DFT results

AgAu2Al2 (P4/mbm) / r²SCAN / reflectance at a wavelength of 450 nm 75 % / reflectance at a wavelength of 550 nm 77 % / reflectance at a wavelength of 633 nm 79 % / reflectance at a wavelength of 650 nm 79 %
HfPd4Al3 (R-3m) / r²SCAN / unscreened free-carrier plasma energy ħω_p 5.24 eV / lowest principal unscreened plasma frequency 5.18 eV / lowest bulk plasmon energy 15.87 eV / negative of the ratio of the real to the imaginary part of the permittivity at 633 nm 0.07 / solar absorptance αs (opaque) 42 % / visible transmittance T_vis at a film thickness of 10 nm 29 %
Ca3YGa4 (P4/mmm) / r²SCAN / real part ε1 of the complex permittivity for 633 nm light -3.5 / imaginary part of the dielectric function at 633 nm 20
C30H18N6O4S12 (P-1) / r2SCAN+rVV10 / ΔHf 0.02 eV/atom